Calculated properties

Compound & Symmetry & Case & Functional & Remark & Substitution energy [eV] \\
\hline
potassium niobium oxide (KNbO₃) & Amm2, orthorhombic & Ge substitutional on Nb, 1 of 8 replaced & MS0 & doubtful: it includes the strain energy of another functional's geometry & 7.08 \\
NiZrGe half-Heusler & - & Sb substitutional on Ge, 1 of 8 replaced & r2SCAN-L & doubtful: it includes the strain energy of another functional's geometry & 0.38 \\
Ba2Mg2Ga & P-1 & Cd substituting for Ga, 1 in 6 & r2SCAN & - & 0.33 \\
Ag3NO3Se & R3c & Sb substituting for Ag, 1 in 12 & HSE06 & - & 0.84 \\
Pt₉ZrMg₂ & P4/mmm, tetragonal & Zn substitutional on Pt (site 1 of 4), 1 of 18 replaced & TM & doubtful: it includes the strain energy of another functional's geometry & 0.28 \\
θ-MnN & I4/mmm & Cd substituting for Mn, 1 in 16 & r2SCAN & doubtful & 3.09 \\
niobium subcarbide (Nb₂C) & P3̄m1, trigonal & Cd substitutional on Nb, 1 of 18 replaced & HSE06 & - & 3.22 \\
cubic double perovskite strontium aluminum tantalate & - & Pd substitutional on Ta, 1 of 4 replaced & TM & doubtful: it includes the strain energy of another functional's geometry & 10.47 \\
CuRh₃Y₂ & R3̄m, rhombohedral & Au substitutional on Cu, 1 of 4 replaced & MACE-MPA-0 (machine-learned potential) & - & -0.41 \\
Ca₃NSb & P6₃/mmc, hexagonal & Te substitutional on Sb, 1 of 6 replaced & HSE06 & doubtful: it includes the strain energy of another functional's geometry & 0.17 \\
Mn₄MoV & F4̄3m, cubic & Fe substitutional on Mn, 1 of 16 replaced & PET-OMat-S (machine-learned potential) & - & 0.16 \\
MoNbS₃Se & P1, triclinic & I substitutional on Se, 1 of 6 replaced & r2SCAN & doubtful: it includes the strain energy of another functional's geometry & 0.11 \\
W₃NbCN₃ & P6̄m2, hexagonal & Ta substitutional on W, 1 of 9 replaced & LDA & doubtful: it includes the strain energy of another functional's geometry & -1.73 \\
Au₇K₄Ge₂ & R3̄m, rhombohedral & Si substitutional on Ge, 1 of 4 replaced & PET-OMat-S (machine-learned potential) & - & -0.08 \\
NiMgSi & I4/mmm, tetragonal & Ge substitutional on Si, 1 of 10 replaced & r2SCAN+rVV10+SOC & doubtful: it includes the strain energy of another functional's geometry & 0.14 \\
Al₃Co₃Ta₂ & P4̄m2, tetragonal & Cu substitutional on Co (next to 4 Al, 4 Co and 4 Ta), 1 of 12 replaced & PET-OMat-S (machine-learned potential) & - & 0.42 \\
Sn₃AlZn₄Sr₂ & P4̄m2, tetragonal & La substitutional on Sr, 1 of 8 replaced & PET-OMat-S (machine-learned potential) & - & -0.33 \\
A15 V₃As & Pm3̄n, cubic & Ti substitutional on vanadium, 1 of 24 replaced & r2SCAN & - & 0.22 \\
thortveitite-type manganese(II) pyrophosphate & - & Fe substitutional on Mn, 1 of 8 replaced & PBEsol & not the ground state & 1.32 \\
RbF₂ & I4/mmm, tetragonal & O substitutional on F, 1 of 16 replaced & r2SCAN & - & 1.58 \\
NiZrGeAs & P4/nmm & Pt substituting for Ni, 1 in 8 & BEEF-vdW & doubtful: it includes the strain energy of another functional's geometry & 0.42 \\
In₂LaMg₆ & P4/mmm, tetragonal & Ga substitutional on In, 1 of 8 replaced & HSE06 & doubtful: it includes the strain energy of another functional's geometry & -0.18 \\
NaMgLaTeO6 & P21/m & Li substituting for Na, 1 in 4 & HSE06 & doubtful: it includes the strain energy of another functional's geometry & 0.14 \\
LaScB2O6 & R-3 & Ba substituting for La, 1 in 4 & MACE-MPA-0 (machine-learned potential) & - & 2.73 \\